1. rhombohedral Al4 In1 P1 Sb4 [R3m]: optB88-vdW (remark: doubtful: it includes the strain energy of another functional's geometry) formation enthalpy -0.24 eV atom⁻¹
2. tetragonal Ge1 Si1 Ta2 Zr2 [P4mm]: r2SCAN formation enthalpy -0.30 eV atom⁻¹
3. monoclinic As1 In4 N2 P1 [Cm]: PET-OMat-S (machine-learned potential) formation enthalpy 0.10 eV atom⁻¹
4. tetragonal Al1 Ca1 Ga2 Mg1 [I4̄m2]: PBEsol formation enthalpy -0.37 eV atom⁻¹
5. orthorhombic Al1 Hf2 N1 [Immm]: r2SCAN formation enthalpy -0.78 eV atom⁻¹
6. InGa2BSb3P [Cm]: optB86b-vdW (remark: doubtful: it includes the strain energy of another functional's geometry) formation enthalpy 0.11 eV atom⁻¹
7. trigonal C1 Mo2 N2 Zr1 [P3m1]: BLYP (remark: doubtful: it includes the strain energy of another functional's geometry) formation enthalpy -0.46 eV atom⁻¹
8. tetragonal Ru1 Zn2 Zr2 [I4/mmm]: PET-OMat-S (machine-learned potential) formation enthalpy -0.32 eV atom⁻¹
9. orthorhombic Fe3 Mn4 Ni1 [Fmm2]: PBEsol formation enthalpy -0.03 eV atom⁻¹
10. orthorhombic Cu3 Mo4 Pt1 [Cmm2]: LDA (remark: doubtful: it includes the strain energy of another functional's geometry) formation enthalpy 0.10 eV atom⁻¹
11. tetragonal Ga1 Si1 Zr4 [I422]: LDA (remark: doubtful: it includes the strain energy of another functional's geometry) formation enthalpy -0.67 eV atom⁻¹
12. β-divanadium nitride [P3̄1m]: LDA (remark: doubtful: it includes the strain energy of another functional's geometry) formation enthalpy -1.43 eV atom⁻¹; vs measured: formation enthalpy -0.9138 eV/atom (298 K)